Computed values

When Ag2ZnSiS2Se2 [C2] is calculated with PBEsol, the hole mass (harmonic mean over directions) is 0.983 m_e, the shear modulus (Hill average) is 20.05 GPa, the Young's modulus (Hill average) is 54.58 GPa, the Poisson's ratio (Hill average) is 0.361 and the longitudinal speed of sound in a polycrystal is 4.257 km/s.
We ran PBEsol on NiCu3Ag2 [No. 164] (uniaxial [0001] strain of +2%, laterally clamped) (remark: without LO-TO splitting) and found that its highest zone-center phonon frequency is 258 cm-1.